First-principles data

compound, space group, system, functional, remark, result
free pair of neutral rhodium and iridium atoms, -, "lowest state found, E(AB) − E(A) − E(B)", scalar-relativistic ωB97M-V, "not checked against measurements; lacks spin-orbit coupling, which matters here", interaction potential at an internuclear distance of 1.1 Å 147.5 eV; interaction potential at an internuclear distance of 1.2 Å 89.06 eV; interaction potential at an internuclear distance of 1.3 Å 53.26 eV; interaction potential at an internuclear distance of 1.4 Å 31.50 eV; interaction potential at an internuclear distance of 1.5 Å 18.05 eV; interaction potential at an internuclear distance of 1.6 Å 9.656 eV
acac* + O* → CH3C(O)CHC(CH2)O* + OH* on the Ru(10-11) surface, -, acac: acetylacetonate, optB88-vdW//rev-vdW-DF2, the same calculation in rev-vdW-DF2 missed its lab check, reaction barrier referenced to the separately adsorbed reactants 1.15 eV
gaseous HfI2, -, name: hafnium diiodide, r2SCAN-D4//ωB97X-D3(BJ), not checked against measurements, IP_vert 7.75 eV; adiabatic ionisation potential (AIP) 7.08 eV; adiabatic electron affinity 1.37 eV
amorphous InGaZnO4 quenched at 270 K/ps, -, "In atom (bonded to 5 O; 3.52 Å from the defect) at an O vacancy holding one H (charge -1; as H on metal; the missing O was bonded to 2 In and 2 Zn; nearest metals Zn at 1.9 Å, In at 2.0 Å, In at 2.5 Å, Zn at 2.8 Å and In at 3.5 Å)", r2SCAN, "not checked against measurements; a learned potential made the glass; metals trap two of the electrons, and in HSE06 such forms are almost never as stable as charge +1; includes a lasting rearrangement of the glass; without the cell's charged background, about 0.2 eV higher per unit of positive charge; with the core hole its sign may differ", In 1s BE shift (initial state only) vs. mean In BE of the defect-free film 0.04 eV; defect-induced initial-state shift in the In 1s binding energy of the same atom -0.10 eV
electron-induced heterolytic cleavage SiHFBrI → SiHFBr⁺ + I⁻ in the gas phase, -, -, B2GP-PLYP-D3(BJ)//ωB97X-D3(BJ), not checked against measurements, thermodynamic energy threshold E_thr at 0 K 8.15 eV
gas-phase dissociation InMe(AsH3) → InMe + AsH3, -, -, CCSD(T)//ωB97X-D3(BJ), not checked against measurements, BDE at 0 K 0.10 eV
C15 YIr2, No. 227, relaxed using the r2SCAN functional, LAK + Boltzmann transport with a constant mean free path, the same calculation in r2SCAN missed its lab check; the mean Hall coefficient's sign depends on the scattering that is assumed, ordinary low-field Hall coefficient RH at 295 K (negative for electrons) 6.62 ×10⁻¹⁰ m³/C
"Si(100)-(2×1), with one H on each dimer atom", -, "reaction Si-H* + GeCl4 → Si-Cl* + GeHCl3, 1.18 nm² cell", optB88-vdW//r2SCAN+rVV10, r2SCAN+rVV10 missed its lab check on barriers, activation barrier from the adsorbed state 1.23 eV; apparent barrier (transition state vs. separated reactants) 0.77 eV
MgO, No. 225, "Cl(O) center, 1×10²⁰ cm⁻³ of defects in the +1 charge state, neglecting phonon-carrier scattering", r2SCAN + T-matrix and Boltzmann transport, this method missed its lab check on dopants that give free carriers; the defect's scattering is probably a little low, lattice thermal conductivity reduction at 300 K 19 %; extra thermal resistivity at T = 300 K 4.4 m K/kW
amorphous In-Ga-Zn oxide (In:Ga:Zn = 3:2:1), -, "O atom (bonded to 2 In and 2 Ga at 1.88 to 2.24 Å), defect-free, quenched sample 2", LAK on r2SCAN geometries, "such values missed their lab check; a learned potential made the glass; the sign means little, as η is near 1", ¹⁷O quadrupole coupling constant (C_Q) 2.74 MHz
β-Si3N4(0001) with 6.0 NH2 and 6.0 NH per nm², -, "etch step (*N)2(*NH)SiBr + H2O(g) → (*N)2SiBr(OH)···*NH2 (H2O adding across the Si-N back bond (to *NH)), 1.50 nm² cell", HSE06-D3(BJ)//r2SCAN+rVV10, r2SCAN+rVV10 missed its lab check on barriers; a lower path may exist, activation energy from the adsorbed state 2.12 eV; E(TS) − E(separated reactants) 1.64 eV
Pca2_1 ZrO2 (111) slab in vacuum (5 cation layers), -, "polar axis along c, under +3% biaxial strain, 1 OH⁻ adsorbed on the positive surface and 1 H⁺ on the negative surface per 49 Å² cell", PBEsol on r2SCAN+rVV10 geometries, not checked against measurements; sensitive to the arrangement of H, E_vac at the face with positive polarisation charge referenced to E_vac at the face with negative polarisation charge 0.72 eV
wurtzite Al0.75Sc0.25N with 2.08% Mg and 2.08% Hf on the cation sublattice, -, "zero pressure, one Al34Sc12HfMgN48 SQS", r2SCAN, the same calculation in r2SCAN+rVV10 missed its lab check, thickness-mode electromechanical coupling coefficient kt² 15.3 %
amorphous In-Ga-Zn oxide (In:Ga:Zn = 4:2:3), -, "In atom (bonded to 5 O at 2.12 to 2.16 Å) (the higher in coupling of 2 such), defect-free, quenched sample 6", HSE06 on r2SCAN geometries, "such values missed their lab check, which had only other elements; a learned potential made the glass", ¹¹⁵In quadrupolar coupling constant C_Q 267 MHz
Ir, No. 225, "pair of Al atoms, each substituting for Ir,, supercell of 108 sites, pair distance 3.83 Å, ideal sites 3.85 Å apart, 4 shared host neighbours", r2SCAN, -, V_rel(pair) − ΣV_rel(isolated defects) 0.1 Å3; largest displacement among the host lattice atoms 0.01 Å; net Bader charge of aluminum 2.24 e; closest Al-Ir contact 2.71 Å; Al off-site displacement 0.01 Å
reaction Ni(tmeda)* → Ni(CH3N(CH2)CH2CH2N(CH3)CH3)* + H* on Al/Ni-terminated NiAl(110), -, tmeda: tetramethylethylenediamine, optB88-vdW//rev-vdW-DF2, this method puts whole depositions too far uphill, "surface reaction energy ΔE, each adsorbate in its own cell 0.46 eV"
gaseous SeMe(nPr), -, -, PBE0-D3(BJ), -, shortest Se-C bond length (center to ligand) 1.941 Å; longest Se–C coordination distance at the Se center 1.953 Å; intrinsic atomic orbital charge on the central Se 0.13 e; atoms-in-molecules (AIM) charge of the central Se atom 0.16 e
gaseous CHCCHCO, -, 10 Pa in 100 Pa of N2, unimolecular rate theory on ωB97M(2)//PBE0-D3(BJ), "the same calculation in ωB97M-V missed its lab check on main-group rates; faster routes may be missing; the fastest channel needs a change of spin, so may be far slower", "log10(k_max / s⁻¹) for total one-step unimolecular decomposition at 100 °C, with k_max an upper bound -15.4; log10(k_max / s⁻¹) for total one-step unimolecular decomposition at 200 °C, with k_max an upper bound -9.1; log10(k_max / s⁻¹) for total one-step unimolecular decomposition at 300 °C, with k_max an upper bound -5.2; log10(k_max / s⁻¹) for total one-step unimolecular decomposition at 400 °C, with k_max an upper bound -2.5; T(k_tot,upper = 0.01 s⁻¹) for one-step unimolecular decomposition 425 °C"
CCHCHCHCCCH2CO on Rh(211), -, -, rev-vdW-DF2, -, net QTAIM charge on the adsorbate -1.01 e; work function change upon adsorption at one adsorbate per 1.07 nm² -0.61 eV; upper end of the adsorbate's harmonic vibrational spectrum 3081 cm-1
Pca2_1 HfO2 (110) slab in vacuum (8 cation layers), -, "polar c axis, coverage of 5 H2O per 36 Å² on each face", r2SCAN+rVV10, not checked against measurements, "relative energy (references: bulk monoclinic P21/c and free H2O, 0 K) -226.1 meV per cation; E(parent bulk) − E(monoclinic P21/c bulk) 44.8 meV per cation"
encounter complex in the gas-phase silyl-transfer reaction between ScBr3 and SiH2Cl2 yielding Sc(SiHCl2)Br2 and HBr, -, calculated as a singlet, ωB97X-D3(BJ), -, Sc–Br distance (bond broken in the reaction) 2.44 Å; Mayer bond order (MBO) of the Sc–Br bond cleaved during the reaction 0.99; H–Si distance (bond broken in the reaction) 1.47 Å; Mayer bond order (MBO) of the H–Si bond cleaved during the reaction 0.95; scandium–silicon distance for the bond that the reaction forms 3.55 Å; Mayer bond order of the new Sc–Si bond made by the reaction 0.02
gaseous GeBr4, -, name: germanium tetrabromide, ωB97M-V//ωB97X-D3(BJ), -, IP_vert 10.89 eV
"H-transfer step from adsorbed CCCHCHCHCHCHO to the Cu(111) surface, CCCHCHCHCHCHO* → CCCHCHCHCHCO* + H*", -, -, optB88-vdW//rev-vdW-DF2, the same calculation in rev-vdW-DF2 missed its lab check, barrier height from the adsorbed reactant to the transition state 1.37 eV
α-cristobalite SiO2(101) with 4.9 single silanols per nm², -, "etch step (*O)3ZrF + H2O(g) → (*O)2ZrF(OH)···*OH (H2O adding across the Zr-O back bond; Zr in place of the reacting Si atom), 1.63 nm² cell", r2SCAN+rVV10, -, interatomic distance between the newly bonded Zr and O atoms in the product 2.02 Å; interatomic distance between the newly bonded O and H atoms in the product 0.99 Å
the reaction HCN* → CH* + N* on Si-terminated C49-TiSi2(021) (axes a < c < b), -, -, optB88-vdW//rev-vdW-DF2, not checked against measurements, "surface reaction energy ΔE, each adsorbate in its own cell -1.13 eV"
(001) superlattice composed of the perovskites SrTiO3 and LaAlO3, -, "P4bm phase, stress-free 2/2 cation-layer sequence, a ≤ b along the pseudocubic axes", PBEsol, the same calculation in r2SCAN+rVV10 missed its lab check; its symmetry isn't settled; omits the quantum motion that keeps real SrTiO3 non-polar, frequency of the soft mode polarized along a -19 cm-1; frequency of the soft mode polarized along b -19 cm-1; soft-mode frequency along the c axis 137 cm-1; a-axis soft-mode contribution normalized to the a-axis ionic dielectric constant 0.15; fractional soft-mode contribution to ε_ion along b 0.15; fractional soft-mode contribution to ε_ion along c 0.30
Si-F cleavage reaction between the OH⁻ anion and halogen-etched silicon in aqueous media (cluster model: SiH2(SiH3)-F), -, "1 M etchant, 3 more waters treated explicitly, associative channel", r2SCAN-D4/SMD//B3LYP-D4, this method missed its lab check, "relative Gibbs energy of the pre-reactive complex (25 °C, separated reactants as zero) 32.9 kJ/mol; free energy of the adduct intermediate relative to the isolated reactants at 25 °C -16.3 kJ/mol; Gibbs free energy of TS2 (Si–F bond cleavage) relative to the separated reactants at 25 °C -12.3 kJ/mol; Gibbs energy ΔG of the post-reactive complex relative to the reactants at infinite separation (25 °C) -33.8 kJ/mol"
[Cu(C2H8N2)(H2O)]+ in water, -, "distorted trigonal planar, singlet, ligand bound by 2 amine N; ligand, in any protonation state: ethylenediamine", B3LYP-D4/C-PCM with no outer waters, -, r(O–H) for the most positive H 0.971 Å; zero-point energy 362.5 kJ/mol; copper coordination number (CN) 3
solid Zn(C9H7N2)2 (C9H7N2 has SMILES c1ccc(-c2ccc[n-]2)nc1), -, "molecular crystal, P41212, Z = 4 (primitive cell)", r2SCAN+rVV10//rev-vdW-DF2, the same calculation in rev-vdW-DF2 missed its lab check on differences between like compounds, "magnitude of the static lattice energy (vibrations neglected) 155.8 kJ/mol; latent heat of sublimation at 298 K, estimated by subtracting 2RT from the static energy 150.8 kJ/mol"
H2S adsorbed on bare bixbyite Y2O3(111), -, "coverage 0.52 per nm², intact", rev-vdW-DF2//r2SCAN+rVV10, "not checked against measurements; at best metastable, as a reacted form is lower in r2SCAN+rVV10", ΔE_ads (negative means binding) -0.35 eV
"Si0.5Ge0.5(100)-(2×1), with one F on each dimer atom", -, "etch step (*GeF)(*Si)2SiF + HF(g) → (*GeF)(*Si)SiF2 + *SiH (HF breaking the Si-Si back bond), at the Si that starts bonded to F at 1.60, Si at 2.35, Si at 2.36 and Ge at 2.47 Å, whose 2.36 Å bond breaks, 1.22 nm² cell", RPBE//r2SCAN+rVV10, r2SCAN+rVV10 missed its lab check on barriers; one random arrangement of the alloy, activation energy from the adsorbed state 1.61 eV; E(TS) − E(separated reactants) 1.48 eV; backward barrier 1.87 eV
GaAl7N8, No. 8, "W(i) center, chemically ordered alloy", DD-RSH-CAM, a lower state may be missing; a further charge may be stable; this method missed its lab check, most positive stable charge 6 e